## RhAuCd$_2$In$_2$ (P4mm, no. 99), 1:1 superlattice
GGA-PBEsol results
K$_0$: 86 GPa

## Fe$_3$Pd$_2$Pt$_2$Ni (I4mm, no. 107), 1:1 superlattice
rVV10 results
D(E) averaged from about 0.4 eV below to about 0.4 eV above E$_F$: 0.905 states/eV per atom
spin polarization near the Fermi level: -54.29 %
largest on-site spin moment: 3.168 Bohr magnetons
MAE per atom (> 0 for easy axis): 0.372 meV atom⁻¹
MCA energy density (+ easy axis, − easy plane): 4.235 MJ/m³
element-resolved orbital moment for the most magnetic element: 0.077 Bohr magnetons

## Ti$_6$MoFe (Pm$\bar{3}$, no. 200)
LAK results
D(E) averaged from about 0.4 eV below to about 0.4 eV above E$_F$: 1.648 states/eV per atom

## PdPt$_2$NiSiGe (P3m1, no. 156), 1:1 superlattice
vdW-DF-C09 results
D(E) averaged from about 0.4 eV below to about 0.4 eV above E$_F$: 0.333 states/eV per atom